Computed values

monolayer GeSe on Os(0001) was studied in r2SCAN+rVV10 (remark: the sheet didn't stay whole), where its unrelaxed W_sep equals 2.153 J/m2, its interlayer spacing at the contact equals 2.42 Å, its work function Φ of the contact equals 5.447 eV and its vacuum level (VL) shift due to the added sheet equals -1.251 eV.
P42/mnm TaO2(110) on C2/c CaAl4O7(100) was studied in r2SCAN+rVV10 with HSE06 band edges (remark: this method failed a lab check: a barrier's change between two metals on one substrate), where its Ec − EF at the interface equals 1.91 eV and its EF − Ev at the interface equals 3.97 eV.
Within r2SCAN+rVV10, HfO2 (010) (Pbca) with a NdAlO3 (01-12) overlayer is found to have a minimum interfacial distance of 1.99 Å.
Within DFT-r2SCAN, the Be–AlAs (110) interface is found to have an interfacial energy of 1.78 J/m2.
Ga_Si at the Pt2Si(001)/Si(001) interface (areal density 1.69 × 10¹⁴ cm⁻²) was studied in DFT-r2SCAN (remark: another sort of site lies lower; an idealized interface; this method failed its lab check), where its electron barrier height equals 0.30 eV and its φB,p equals 0.48 eV.
the CaSi–Si (001) interface, with Hf segregation was studied in r2SCAN with HSE06 band edges (remark: this method failed its lab check), where its Ec − EF at the interface equals 0.56 eV and its EF − Ev at the interface equals 0.55 eV.
the Y2C (0001)/CuScS2 (11-20) interface was studied in r2SCAN+rVV10 with HSE06 band edges (remark: this method failed a lab check: a barrier's change between two metals on one substrate), where its Ec − EF at the interface equals 0.28 eV and its EF − Ev at the interface equals 1.57 eV.
cubic CdS (100) on top of CuAlTe2 (001), lattice match 3 was studied in r2SCAN+rVV10 with HSE06 band edges (remark: not checked against measurements), where its valence-band edge of CdS above that of CuAlTe2 equals -1.51 eV and its conduction-band edge of CdS above that of CuAlTe2 equals -1.51 eV.
Within r2SCAN with HSE06 band edges, Hf3Rh5 on BeTe(001) (remark: this method failed its lab check) is found to have an Ec − EF at the interface of 2.31 eV and an EF − Ev at the interface of 0.09 eV.
Within r2SCAN+rVV10 with HSE06 band edges, Cmcm BaPdS2(110) on P21/m PbTi3O7(001) is found to have a valence-band edge of BaPdS2 above that of PbTi3O7 of 1.50 eV and a conduction-band edge of BaPdS2 above that of PbTi3O7 of -0.58 eV.
Within r2SCAN+rVV10 with HSE06 band edges, V2O5 (001) on top of InN (0001)A is found to have a valence-band edge of V2O5 above that of InN of -1.10 eV and a conduction-band edge of V2O5 above that of InN of 1.05 eV.
Within r2SCAN+rVV10 with HSE06 band edges, P-6m2 WC(11-20) on P-31m CaSb2O6(10-11) (remark: this method failed a lab check: a barrier's change between two metals on one substrate) is found to have an Ec − EF at the interface of 0.54 eV and an EF − Ev at the interface of 4.27 eV.
a TaSe2 contact to ML Sb2Te3 was studied in r2SCAN+rVV10 with HSE06 band edges (remark: this method failed a lab check: a barrier's change between two contacts, against spectra), where its Ec − EF at the interface equals 0.552 eV and its EF − Ev at the interface equals 0.182 eV.
Within r2SCAN+rVV10, cubic CdSe (110) on top of AlInAs2 (100) [zincblende (110)], lattice match 3 (remark: this method missed its lab check) is found to have a valence-band edge of CdSe above that of AlInAs2 of -0.67 eV and a conduction-band edge of CdSe above that of AlInAs2 of -0.88 eV.
Within DFT-HSE06, AlInAs2 (001) [zincblende (100)] on top of MgGeAs2 (001) (remark: not checked against measurements) is found to have a valence-band edge of AlInAs2 above that of MgGeAs2 of -0.04 eV and a conduction-band edge of AlInAs2 above that of MgGeAs2 of -0.15 eV.
Bi2In4S9 (100) with an Au (100) overlayer was studied in r2SCAN+rVV10 (remark: this method failed a lab check: work of separation), where its work of separation equals 0.61 J/m2.
Within r2SCAN+rVV10 with HSE06 band edges, Li3TaO4 (010) on top of orthorhombic BaTiO3 (100) is found to have a valence-band edge of Li3TaO4 above that of BaTiO3 of -0.10 eV and a conduction-band edge of Li3TaO4 above that of BaTiO3 of 2.54 eV.
Within r2SCAN+rVV10 with HSE06 band edges, tetragonal BaTiO3 (110) on top of CuInSe2 (110) is found to have a valence-band edge of BaTiO3 above that of CuInSe2 of -2.55 eV and a conduction-band edge of BaTiO3 above that of CuInSe2 of -0.01 eV.
the OsB2–GaAs (110) interface was studied in r2SCAN with HSE06 band edges (remark: this method failed its lab check), where its Ec − EF at the interface equals 0.48 eV and its EF − Ev at the interface equals 0.75 eV.
P63/mmc AuSn(10-10) on Pca21 Bi2MoO6(110) was studied in r2SCAN+rVV10 with HSE06 band edges (remark: this method failed a lab check: a barrier's change between two metals on one substrate), where its Ec − EF at the interface equals 0.07 eV and its EF − Ev at the interface equals 2.98 eV.
cubic CdS (110) on top of InGaAs2 (100) [zincblende (110)] was studied in DFT-HSE06 (remark: not checked against measurements), where its valence-band edge of CdS above that of InGaAs2 equals -1.42 eV and its conduction-band edge of CdS above that of InGaAs2 equals 0.10 eV.
Within r2SCAN+rVV10, a Bi (0001)/BAs (110) stack (remark: this method failed its lab check) is found to have a work of separation of 0.48 J/m2 and a work of adhesion (capped at twice the metal surface energy) of 0.48 J/m2.
Within r2SCAN+rVV10, InGaO3 (0001) with a hexagonal La (0001) overlayer is found to have a minimum interfacial distance of 2.27 Å and an interface dipole (ID) of -0.88 eV.
Within HSE06 + SOC, the junction between InP and In0.875Ga0.125As0.125P0.875 grown on GaP0.375Sb0.625(001) is found to have a conduction-band edge of In0.875Ga0.125As0.125P0.875 above that of InP of -0.046 eV, a valence-band edge of InP above that of In0.875Ga0.125As0.125P0.875 of -0.061 eV, a calculated energy gap of InP of 1.393 eV and a calculated energy gap of In0.875Ga0.125As0.125P0.875 of 1.286 eV.